With G0W0@r2SCAN, before the exciton, we obtain for InAl2N3 (Cmc2_1) a calculated fundamental gap from G0W0 without electron–hole interaction of 3.96 eV.

With r2SCAN+rVV10, we obtain for Pb3(BO3)2 (C2/m) a mass density of 7.55 g/cc, an E_compound − E_competing phases of 27 meV atom⁻¹ and an E_coh of 5.46 eV atom⁻¹.

Calculations on KNbSe2 (P6_3/mmc) with HSE06 hybrid DFT yield a calculated lowest direct bandgap of 1.43 eV.

With Boltzmann equation in the hybrid HSE06, we obtain for monoclinic WO3 (P21/c) (temperature: 300) an orientationally averaged κ_ph at T = 300 K from the BTE with HSE06 force constants of 9.05 W/mK, a phonon thermal conductivity κ_ph in the direction where it is lowest, from the Boltzmann equation with HSE06 at 300 K of 5.93 W/mK, a HSE06 Boltzmann-transport lattice thermal conductivity anisotropy (highest/lowest direction) at 300 K of 2.28, a mean ratio of phonon linewidth to phonon frequency at 300 K from the Boltzmann equation with HSE06 force constants of 2.47 % and a ratio of coherences' conductivity κ_C to total lattice thermal conductivity at 300 K (Boltzmann equation, HSE06) of 10.54 %.